compound, method, surface energy [J m⁻²]
zinc-blende GeSi (210) surface, r2SCAN meta-GGA, 1.41